Q: What does DFT (r2SCAN) give for tetragonal Ni-Pt-Co compound NiPtCo6 (No. 129) (on the lattice of NiPtCu6)?
A: The net magnetization is 1.60 μ_B/atom.

Task: estimate the LDA+SOC result for cubic Mn-Au-Ga compound MnAu2Ga (No. 225) (on the lattice of MnRh2Ga).
Answer: net magnetization 0.86 μ_B/atom

Task: estimate the DFT (r2SCAN) result for hexagonal manganese germanide (Mn3Ge) (No. 194) (+0.8% uniaxial strain along [1-100]).
Answer: net magnetization 1.40 μ_B/atom
When unstrained Mn3Ge (D0_22, I4/mmm) is measured, the saturation moment per atom is 0.23 μB (298 K, composition Mn3.4Ge).

Task: estimate the DFT (PBEsol) result for LiSmAu2P2 (P-3m1).
Answer: net magnetization 0.89 μ_B/atom